First-principles data

4H-SiC, Ti–C complex (Ti_Si–C_i), 4H polytype, charge 0, on the Si site with 4 C at 1.88 to 1.89 Å and the C site with 4 Si at 1.89 Å, atom: Ti with 6 C at 2.01 to 2.80 Å, part of the defect by r²SCAN ΔSCF (remark: such values missed their lab check, which had only other elements) -> core-level Ti 2p binding-energy shift (relative to Ti on Si's site at charge 0) -0.93 eV, initial-state part of the Ti 2p shift (relative to Ti on Si's site at charge 0) -0.88 eV, final-state (screening) part of the Ti 2p shift (relative to Ti on Si's site at charge 0) -0.05 eV